First-principles data

Task: estimate the r2SCAN result for Al1 Ca4 Ga2(101̄1) surface (#166) (8.7-Å-thick slab).
Answer: work function 2.84 eV

Q: What does HSE12 give for a slab cut parallel to the (101) plane of Au5 Co1 (approx. thickness: 11 Å, orientation: {331} (parent cubic basis), substitution: Ag for outermost Au)?
A: The work function is 4.20 eV.

Q: What does mBEEF give for Al2 Co1 Hf1(001) surface (#63) (16.5-Å-thick slab)?
A: The work function is 4.15 eV.

Q: What does mBEEF give for Ca1 Li1 Sn1(112̄0) surface (#187) (7.3-Å-thick slab)?
A: The work function is 3.59 eV.

Q: What does r2SCAN give for a sheet of TaMoS2Se2 (remark: doubtful)?
A: The work function is 5.99 eV.

Q: What does vdW-DF-C09 give for Ag1 La1 Mg1 Y1(110) surface (#99) (5.3-Å-thick slab)?
A: The work function is 3.05 eV.

Q: What does PBEsol give for Ga2 Pd1 Sr1(112̄0) surface (#166) (8.6-Å-thick slab)?
A: The work function is 3.54 eV.

Q: What does r2SCAN give for the (010) surface of ZrWMoN2 (Cc) (7.8 Å film)?
A: The work function is 3.30 eV.

Task: estimate the r²SCAN+SOC result for Pt3 Sr2 Zn6(101̄0) surface (#189) (20.0-Å-thick slab).
Answer: work function 3.29 eV

Task: estimate the r²SCAN+SOC result for ordered W₀.₅Mo₀.₅Ge(112̄0) surface (#187) (11.1-Å-thick slab).
Answer: work function 4.54 eV

Q: What does MS1 give for C3 Nb1 Ta2(101̄0) surface (#164) (5.4-Å-thick slab)?
A: The work function is 4.15 eV.

Q: What does HISS give for Al4 Co1 Ge2 Sc2(100) surface (#139) (6.0-Å-thick slab)?
A: The work function is 4.40 eV.

Task: estimate the PBEsol result for Hf1 Nb2 Ta2(101̄1) surface (#166) (11.7-Å-thick slab).
Answer: work function 3.81 eV

Task: estimate the vdW-DF result for the (010) surface of Ca6Zn5Ga (Cmmm) (7.6 Å film).
Answer: work function 2.05 eV

Q: What does r2SCAN give for the (010) surface of Ca3Ni2Ga4 (C2/m) (8.6 Å film)?
A: The work function is 3.44 eV.

Q: What does r²SCAN+D3(BJ) give for Ag2 Ga1 S4 Sr1(100) surface (#121) (16.8-Å-thick slab)?
A: The work function is 6.20 eV.